First-principles data

- *HCOOH → *HCOO + *H on Ru(0001) predosed with oxygen to 5.9 atoms nm⁻², lateral cell area: 1.02 nm²: RPBE//rev-vdW-DF2 (remark: any barrier to entering the layer is left out) apparent activation barrier, referenced to the gas-phase reactant 0.38 eV
- reaction Al(EtCp)(CH3)2* → Al(CH3)2* + (EtCp)* on Al/Ru-terminated RuAl(110): optB88-vdW//rev-vdW-DF2 (remark: the same calculation in rev-vdW-DF2 missed its lab check; further bonds break past the saddle) apparent activation barrier, referenced to the gas-phase reactant -2.80 eV
- the reaction Ir(MeCp)(cod)* → Ir(cyclo[CCH2CH2CHCHCH2CH2CH])(MeCp)* + H* on Ir(211) precovered with 7.7 NH per nm², 1.82 nm² cell, cod: 1,5-cyclooctadiene: RPBE//rev-vdW-DF2 (remark: any barrier to entering the layer is left out; DFT didn't follow the whole path) apparent activation barrier, referenced to the gas-phase reactant 4.26 eV
- reaction Al(C₂H₅)₃* → Al(C₂H₅)₂* + C₂H₅* on Al/Co-terminated CoAl(110) precovered with 4.4 C₂H₅ per nm², lateral cell area: 0.91 nm²: RPBE//rev-vdW-DF2 (remark: the layer rearranges into a higher form than its reference, and a lower one may exist; getting through the layer probably has a higher barrier) apparent activation barrier, referenced to the gas-phase reactant 2.38 eV
- *Co(CO)₃(NO) decomposition to *Co(CO)₂(NO) + *CO over the Si-terminated (111) facet of CoSi₂ already covered by 8.1 Cl adatoms per nm², lateral cell area: 1.12 nm²: RPBE//rev-vdW-DF2 (remark: the surface itself rearranges) apparent activation barrier, referenced to the gas-phase reactant 1.82 eV
- the reaction N2H4* → NH2NH* + H* on Mo(110) precovered with 2.3 acac per nm², 1.75 nm² cell, acac: acetylacetonate: r²SCAN+rVV10//rev-vdW-DF2 (remark: the same calculation in rev-vdW-DF2 missed its lab check on clean surfaces' barriers; the layer has a lower arrangement that the search missed; any barrier to entering the layer is left out) apparent activation barrier, referenced to the gas-phase reactant -0.83 eV
- SiH₃N(CH₃)₂* → N(CH₃)₂* + SiH₃* on silicon-terminated tetragonal MoSi₂(112) with 19.4 preadsorbed Mo/nm², lateral cell area: 1.24 nm²: r²SCAN+rVV10//rev-vdW-DF2 (remark: the same calculation in rev-vdW-DF2 missed its lab check on clean surfaces' barriers; the barrier may be too high, as the path starts above the reactants' lowest state; the surface itself rearranges; the layer rearranges into a higher form than its reference, and a lower one may exist) apparent activation barrier, referenced to the gas-phase reactant -2.69 eV
- Si₂H₆(ads) → SiH₃SiH₂(ads) + H(ads) on Si-terminated Mo₃Si(110), N(CH₃)₂-precovered at 3.7 nm⁻², lateral cell area: 1.35 nm²: RPBE//rev-vdW-DF2 (remark: the saddle has no imaginary mode on a rigid slab; the layer rearranges into a higher form than its reference, and a lower one may exist; the search may have missed a lower arrangement of the layer) apparent activation barrier, referenced to the gas-phase reactant -0.21 eV, change in apparent activation energy relative to the clean surface, both measured from the gas phase 0.40 eV
- Cl loss from Ta(CH₃)₃Cl₂* to give Ta(CH₃)₃Cl* and Cl* on the Si-terminated (101̄2) facet of TaSi₂ already carrying 17.7 Ta adatoms per nm², lateral cell area: 1.53 nm²: optB88-vdW//rev-vdW-DF2 (remark: the same calculation in rev-vdW-DF2 missed its lab check on clean surfaces' barriers; the layer has a lower arrangement that the search missed; the barrier may be far too high, as the path may not begin at the reactant's lowest pose; the surface itself rearranges) apparent activation barrier, referenced to the gas-phase reactant -4.62 eV, change in apparent activation energy relative to the clean surface, both measured from the gas phase -3.77 eV
- the reaction RhH(CO)4* → RhH(CO)3* + CO* on Rh(111) precovered with 9.9 H per nm², 1.01 nm² cell: rev-vdW-DF2 (remark: this method missed its lab check on clean surfaces' barriers) apparent activation barrier, referenced to the gas-phase reactant -3.42 eV
- reaction SiCl4* → SiCl3* + Cl* on Si-terminated PtSi(011) (axes b < a < c) precovered with 5.7 Cl per nm², lateral cell area: 1.58 nm²: rev-vdW-DF2 (remark: this method missed its lab check on clean surfaces' barriers; the barrier may be too high, as the path starts above the reactants' lowest state; the saddle has no imaginary mode on a rigid slab; the layer rearranges into a higher form than its reference, and a lower one may exist) apparent activation barrier, referenced to the gas-phase reactant 1.83 eV, change in apparent activation energy relative to the clean surface, both measured from the gas phase 1.69 eV
- elementary step Co(CO)₃(NO)* → Co(CO)₃* + NO* on CoSi(100) (Co/Si termination) precovered with 3.4 CO per nm², lateral cell area: 1.17 nm²: r²SCAN+rVV10//rev-vdW-DF2 (remark: the same calculation in rev-vdW-DF2 missed its lab check on clean surfaces' barriers; the barrier may be too high, as the path starts above the reactants' lowest state; the slab's lower magnetic state isn't used) apparent activation barrier, referenced to the gas-phase reactant -1.82 eV
- Si₂Cl₆* → 2 SiCl₃* over Ni–Si-terminated NiSi(111) bearing 2.6 PF₃ per nm², lateral cell area: 1.16 nm²: RPBE//rev-vdW-DF2 (remark: only an estimate, as no saddle converged; further bonds break past the saddle) apparent activation barrier, referenced to the gas-phase reactant 3.44 eV
- the reaction SiH2Cl2* → SiHCl2* + H* on Si-terminated tetragonal WSi2(112) precovered with 12.9 O per nm², 1.24 nm² cell: rev-vdW-DF2 (remark: this method missed its lab check on clean surfaces' barriers; the barrier may be too high, as the path starts above the reactants' lowest state; the surface itself rearranges; the layer rearranges into a higher form than its reference, and a lower one may exist; may include a further rebuilding of the surface) apparent activation barrier, referenced to the gas-phase reactant 1.48 eV, change in apparent activation energy relative to the clean surface, both measured from the gas phase 1.61 eV
- the reaction SiH4* → SiH3* + H* on Si-terminated C54-TiSi2(111) precovered with 10.3 CH3 per nm², 1.36 nm² cell: rev-vdW-DF2 (remark: this method missed its lab check on clean surfaces' barriers; the layer has a lower arrangement that the search missed; the surface itself rearranges; may include a further rebuilding of the surface) apparent activation barrier, referenced to the gas-phase reactant 0.64 eV
- reaction Al(C2H5)2(EtCp)* → Al(C2H5)(EtCp)* + C2H5* on Al-terminated NiAl(100): optB88-vdW//rev-vdW-DF2 (remark: the same calculation in rev-vdW-DF2 missed its lab check) apparent activation barrier, referenced to the gas-phase reactant -2.45 eV
- reaction Sc(Me-amd)Cp2* → Sc(CH3NC(CH3)NCH2)Cp2* + H* on Al/Sc-terminated Al3Sc(111) precovered with 10.3 Sc per nm², 2.03 nm² cell, Me-amd: N,N'-dimethylacetamidinate: optB88-vdW//rev-vdW-DF2 (remark: the same calculation in rev-vdW-DF2 missed its lab check on clean surfaces' barriers; further bonds break past the saddle) apparent activation barrier, referenced to the gas-phase reactant -4.07 eV
- the reaction AlH(CH3)2* → Al(CH3)2* + H* on Al/Ir-terminated IrAl(110) precovered with 15.6 Ir per nm², 1.02 nm² cell: optB88-vdW//rev-vdW-DF2 (remark: the same calculation in rev-vdW-DF2 missed its lab check on clean surfaces' barriers) apparent activation barrier, referenced to the gas-phase reactant -2.86 eV
- the reaction Ni(CO)4* → Ni(CO)3* + CO* on Ni-terminated δ-Ni2Si(100) (axes b < a < c) precovered with 5.7 CH3 per nm², 1.05 nm² cell: RPBE//rev-vdW-DF2 (remark: the layer rearranges into a higher form than its reference, and a lower one may exist; the saddle is mainly another motion than the bond's breaking) apparent activation barrier, referenced to the gas-phase reactant 0.66 eV
- adsorbed Ta(CH₃)₃Cl₂ splitting into adsorbed Ta(CH₃)₂Cl₂ and adsorbed CH₃ on the Al-terminated (110) facet of Al₃Ta, precovered with 3.6 CH₃CH(CH₂)CH₃ nm⁻², lateral cell area: 1.4 nm²: RPBE//rev-vdW-DF2 (remark: DFT didn't follow the whole path) apparent activation barrier, referenced to the gas-phase reactant 2.48 eV